Simulation summary

With r2SCAN, we obtain for rock-salt lithium chloride (at 1.5 gigapascals) an a of 5.025 Å, a crystal density of 2.219 g/cm3, an average nearest-neighbor distance ⟨d_NN⟩ of 2.513 Å, a minimum first-shell distance around Li of 2.513 Å, a maximum first-shell Li–neighbour separation r_max of 2.513 Å and a ΔV/V of -3.839 %. Experiment gives LiCl (Fm-3m) at ambient pressure a density of 2.07 g/cm³ (theoretical density). Experiment gives LiCl (cF8, Fm-3m) at ambient pressure a = 5.13 Å.